Calculated properties

[DFT-r2SCAN] BMnSi [P2₁/m]: solar absorptance at zero transmittance = 52 %, visible light transmittance of a 10 nm film = 18 %, spectral extent of optical hyperbolicity = 0.00 eV, mean interband ε″ (800–2500 nm) = 15
[DFT-r2SCAN] As₂InPd₇Sb₂ [I4/mmm]: magnitude of C_Q(As) = 78.5 MHz, position of the highest-frequency peak in the arsenic NQR spectrum = 39.2 MHz
[DFT-r2SCAN] Zr4PtAg [P4/mmm] (remark: metallic, and in good metals electrons carry most of the heat): bulk-to-shear modulus ratio = 2.47, longitudinal wave speed c_L = 4.64 km/s, transverse sound velocity = 2.38 km/s, mean acoustic wave velocity = 2.66 km/s, Debye temperature = 289 K, glass limit of κ_lat = 0.69 W/m-K
[r2SCAN+rVV10] Cs₂MnSe₃ [Cmcm]: average Bader volume of Cs = 38.2 Å³, average Bader volume of Mn = 11.7 Å³, average Bader volume of Se = 36.8 Å³